PBEsol predicts that Cs2TlCl5 (I4mm) has a median energy of the optical transitions of 8.418 eV.
PBEsol gives ilmenite-type ZnGeO3 (R-3) ((11-20)-plane biaxial strain: -2.25%) a median energy of the optical transitions of 9.611 eV, an energy relative to the unstrained cell of 10.96 meV/atom and a mean in-plane stress, positive in tension of -7.771 GPa.
PBEsol gives CsKCa2Sb2 (P4mm) (on the lattice of CsKCa2Bi2) a median energy of the optical transitions of 3.218 eV.
HLE17 predicts that the calcium titanium oxide Ca2TiO4 (I4/mmm) has a median energy of the optical transitions of 6.809 eV.
Hartree-Fock gives CN2OSe2 (P212121) a median energy of the optical transitions of 14.48 eV.
LDA gives tetragonal SrSnO3 a median energy of the optical transitions of 8.588 eV.
rev-vdW-DF2 gives ordered HgSe0.75S0.25 (Cc) a median energy of the optical transitions of 3.175 eV, an energy relative to the Pm order of -4.130 meV/atom and a hole mass (harmonic mean over directions) of 0.911 m_e.
PBEsol predicts that ordered Ba0.5Sr0.5O2 (C2/m) (under an applied pressure of 4 GPa) has a median energy of the optical transitions of 9.604 eV.
HSE06 predicts that WTeO6 (P-3) has a median energy of the optical transitions of 6.364 eV.
HSE06+D3 gives Sb2S3 (P21/m) a median energy of the optical transitions of 3.734 eV.
r²SCAN gives CaTi2O5 (P-1) a median energy of the optical transitions of 6.893 eV.
r²SCAN predicts that the zinc sulfide ZnS (P63/mmc) has a median energy of the optical transitions of 6.505 eV.
r²SCAN gives Cu2ZnGeS4 (Ama2) (-2% biaxial strain in the (001) plane) a median energy of the optical transitions of 5.008 eV, an energy relative to the unstrained cell of 4.957 meV/atom and a mean in-plane stress, positive in tension of -2.144 GPa.
LAK predicts that BeCu2GeS4 (I-4) has a median energy of the optical transitions of 6.086 eV.
r²SCAN gives Zn5CdGeO8 (Immm) (on the lattice of Zn5CdSnO8) a median energy of the optical transitions of 8.298 eV.
LDA predicts that Ni2In-type CaH2 (P63/mmc) (started as P63/mmc) has a median energy of the optical transitions of 4.845 eV.
GAM gives ZnPbHg6Se8 (Pm) a median energy of the optical transitions of 3.154 eV.
HSE06+D3 predicts that the gallium niobium fluoride GaNbF8 (Cmmm) has a median energy of the optical transitions of 12.96 eV.
TASK gives AgAlGeS4 (I-4) (uniaxial strain ∥ [001]: +2%, transverse dimensions constant) a median energy of the optical transitions of 7.431 eV.
r²SCAN gives InAl5As4P2 (P3m1) (under an applied pressure of 2 GPa) a median energy of the optical transitions of 4.967 eV.
revTPSS gives CsAlSe2 (Immm) (at 8 GPa) a median energy of the optical transitions of 6.457 eV.
PBEsol predicts that Li4SnSiS6 (P1) has a median energy of the optical transitions of 6.231 eV.
TM gives InGaCl6 (C2) a median energy of the optical transitions of 8.764 eV.
r²SCAN gives sillimanite (Al2SiO5) a median energy of the optical transitions of 13.96 eV.